Compound & Space group & Case & Theory & Remark & Result \\
\hline
gamma-indium(II) selenide & - & Ni$_{\mathrm{i}}$ center & r²SCAN+rVV10 & - & net atomic charge of Ni from Bader analysis, defect charge state +1 0.03 e; net atomic charge of Ni from Bader analysis, defect charge state 0 -0.11 e \\
unpassivated NiO(100) surface & - & top Ni atom (originally bonded to 5 O) carrying 2 Cl and 2 NH3 (the surface has 2 H on its O atoms), 1.38 nm² slab cell & r²SCAN+rVV10 & - & Bader charge on Ni 1.13 e; combined Bader charge of the ligands -1.17 e; outward displacement of the Ni atom 2.10 Å; shortest bond distance from the Ni atom to the surface 1.99 Å; remaining surface coordination of the Ni atom, ligands excluded 1 \\
rhombohedral LaAlO3 & R-3c & interstitial Ni & DFT-r2SCAN & - & net atomic charge of Ni from Bader analysis, defect charge state +3 1.05 e; net atomic charge of Ni from Bader analysis, defect charge state +2 0.94 e; net atomic charge of Ni from Bader analysis, defect charge state +1 0.71 e; net atomic charge of Ni from Bader analysis, defect charge state 0 0.32 e \\
dizinc stannate (Zn$_2$SnO$_4$) & P4$_1$22 & Ni$_{\mathrm{Sn}}$ center & DFT-r2SCAN & - & net atomic charge of Ni from Bader analysis, defect charge state 0 1.55 e; net atomic charge of Ni from Bader analysis, defect charge state -1 1.44 e; net atomic charge of Ni from Bader analysis, defect charge state -2 1.28 e \\
Ni(111) with an adatom & - & added Ni atom (originally bonded to 3 Ni) carrying 4 CO, 1.30 nm² slab cell & r²SCAN+rVV10 & a state may be metastable & Bader charge on Ni 0.47 e; combined Bader charge of the ligands -1.19 e; outward displacement of the Ni atom 0.25 Å; shortest bond distance from the Ni atom to the surface 2.43 Å; remaining surface coordination of the Ni atom, ligands excluded 3 \\